## OsSb2O6 (0 0 1) (space group P-1, No. 2)
DFT (r2SCAN) results
ionization potential: 4.37 eV

## molybdenum trifluoride (1 0 0) (space group Pm-3m, No. 221)
r2SCAN+U results
ionization potential: 6.94 eV

## CoFe4B12N12Se3S2 (space group C2/m), (001) surface
DFT (r2SCAN) results
ionization potential: 4.97 eV

## In2AgAsS2 (0 0 1) (space group I-4m2, No. 119)
r2SCAN+rVV10 results
ionization potential: 5.52 eV

## Bi2InCdRb (1 1 -1) (space group P21/m, No. 11)
r2SCAN+rVV10 results
ionization potential: 3.81 eV

## arsenopyrite-type RuSbS (0 1 0)
r2SCAN+rVV10 results
ionization potential: 4.89 eV

## CuSi2N3 (space group Imm2), (010) surface
DFT (r2SCAN) results
ionization potential: 5.18 eV

## NaLaAu2As2 (space group Pnnm), (031) surface
r2SCAN+rVV10 results
ionization potential: 4.09 eV

## FeMnF5 (1 0 -1) (space group C2/c, No. 15)
r2SCAN+U results
ionization potential: 6.84 eV

## LiGaS2 (space group I-42d), (110) surface
DFT (r2SCAN) results
ionization potential: 6.33 eV

## FeCuYSrO5 (1 1 2) (space group P4/nmm, No. 129)
r2SCAN+U results
ionization potential: 5.36 eV

## t-zirconium dioxide (1 0 1)
DFT (r2SCAN) results
ionization potential: 7.26 eV

## CrYS3 (1 2 1) (space group Pnma, No. 62)
r2SCAN+rVV10 results
ionization potential: 5.75 eV

## calcium scandate (0 2 1) (space group Pmmn, No. 59)
DFT (r2SCAN) results
ionization potential: 5.56 eV

## Na3BiO4 (space group P2/c), (10-1) surface
DFT (r2SCAN) results
ionization potential: 5.52 eV

## lithium iron(III) pyrophosphate (2 0 1) (space group C2, No. 5)
r2SCAN+U results
ionization potential: 6.53 eV